{"compound": "monoclinic Ni2MnSc2", "space_group": "#12", "system": "platinum dopant on a nickel site (Pt_Ni), 1 in 12", "method": "r2SCAN", "substitution energy [eV]": -1.62}
{"compound": "KFeAs", "space_group": "P4/nmm", "method": "LDA", "N(E) within ~0.2 eV of EF [states/eV per atom]": 0.837, "largest on-site spin moment [μB]": 0.000}
{"compound": "tetragonal WTaN (100)", "space_group": "#129", "system": "6.1 Å film", "method": "PBEsol", "vacuum work function [eV]": 3.97}
{"compound": "tetragonal Mn2GdSi2 (100)", "space_group": "#139", "system": "5.8 Å film", "method": "PBEsol", "net magnetic moment μ [Bohr magnetons per atom]": 2.21}
{"compound": "orthorhombic AlWO4", "space_group": "#65", "system": "lutetium dopant on a tungsten site (Lu_W), 12.5% Lu", "method": "r2SCAN", "lattice constant a [angstrom]": 6.373, "b-axis lattice constant [angstrom]": 6.580, "unit cell dimension c [angstrom]": 2.892, "average nearest-neighbor distance at the 6-coordinate dopant site [angstrom]": 2.140, "volume change per atom [%]": 2.049}
{"compound": "tetragonal Al2AuPtLa (100)", "space_group": "#129", "system": "8.7 Å film", "method": "r2SCAN", "vacuum work function [eV]": 3.91}
{"compound": "tetragonal CuPdHf (110)", "space_group": "#107", "system": "11.9 Å film", "method": "PBEsol", "surface formation energy [J/m^2]": 1.78}
{"compound": "orthorhombic BiInPt2Ti2", "space_group": "#43", "system": "iridium dopant on a platinum site (Ir_Pt), 1 in 8", "method": "PBEsol", "remark": "doubtful", "net spin magnetic moment per cell [μB]": 0.001, "largest on-site spin moment [μB]": 0.000}
{"compound": "monoclinic CaSr5O6 (010)", "space_group": "#12", "system": "16.1 Å film", "method": "PBEsol", "surface formation energy [J/m^2]": 1.20}
{"compound": "trigonal ordered Hf1.5Zr0.5N", "space_group": "#164", "method": "WC", "N(E) within ~0.4 eV of EF [states/eV per atom]": 0.678}
{"compound": "hexagonal AlGaBa (11-20)", "space_group": "#187", "system": "8.9 Å film", "method": "PBEsol", "vacuum work function [eV]": 3.12}
{"compound": "triclinic Ni5Nb3Sb5", "space_group": "#1", "system": "manganese dopant on a niobium site (Mn_Nb) (site 1 of 2), 1 in 6", "method": "PBEsol", "net spin magnetic moment per cell [μB]": 2.076, "largest on-site spin moment [μB]": 3.039}
{"compound": "Sc4IrZn3", "space_group": "P4/mmm", "method": "HISS", "N(E) within ~0.4 eV of EF [states/eV per atom]": 0.430}
{"compound": "orthorhombic Cu2Al3Mo", "space_group": "#44", "method": "PBEsol", "remark": "doubtful: the cell and its end members may not have kept one structure", "alloy formation enthalpy from the R32 parent compounds MoAl5 and MoCu5 [meV per atom]": -184.0}
{"compound": "SrWF6", "space_group": "C2", "method": "PBEsol", "lattice constant a [angstrom]": 5.441, "b-axis lattice constant [angstrom]": 9.416, "unit cell dimension c [angstrom]": 5.327, "crystal density [g/cm^3]": 4.691, "mean nearest-neighbor separation [angstrom]": 2.027, "average distance from W to its 6 nearest neighbors [angstrom]": 1.972}
{"compound": "hexagonal Co3Ti4 (0001)", "space_group": "#176", "system": "6.3 Å film", "method": "vdW-DF-cx", "N(E) within ~0.2 eV of EF [states/eV per atom]": 1.258}
{"compound": "Ba3Au", "space_group": "Cmcm", "system": "(110) surface, 4.2 Å film", "method": "HSE06", "remark": "doubtful", "N(E) within ~0.2 eV of EF [states/eV per atom]": 1.143}
{"compound": "tetragonal Zn2Hg2Se3Te", "space_group": "#115", "system": "neutral selenium-on-tellurium antisite (Se_Te), 32-atom cell", "method": "HSE06", "calculated energy gap between occupied and unoccupied states [eV]": 0.509}
{"compound": "trigonal Co2Cu2In3Sb3 (11-20)", "space_group": "#156", "system": "6.2 Å film", "method": "PBEsol", "mean nearest-neighbor separation [angstrom]": 2.518, "slab thickness between the outermost nuclei [angstrom]": 5.696, "shortest interatomic distance [angstrom]": 2.415}
{"compound": "tetragonal Ga3CuAs2Se2", "space_group": "#115", "system": "bismuth dopant on an arsenic site (Bi_As), 1 in 8", "method": "SCAN+rVV10", "calculated energy gap between occupied and unoccupied states [eV]": 0.028}
{"compound": "monoclinic Mo8Ta3 (100)", "space_group": "#12", "system": "11.3 Å film", "method": "HSE06", "remark": "doubtful: it includes the strain energy of another functional's geometry", "surface formation energy [J/m^2]": 3.79}
{"compound": "NiTeO", "space_group": "P4/nmm", "system": "N substituting for O, 25% N", "method": "PBEsol", "N(E) within ~0.4 eV of EF [states/eV per atom]": 0.670}
{"compound": "monoclinic Ru2Cr (001)", "space_group": "#12", "system": "6.0 Å film", "method": "PBEsol", "remark": "doubtful", "net magnetic moment μ [Bohr magnetons per atom]": 0.37}
{"compound": "NdScGe", "space_group": "I4/mmm", "system": "(001) surface, 7.9 Å film", "method": "PBEsol", "vacuum work function [eV]": 2.28}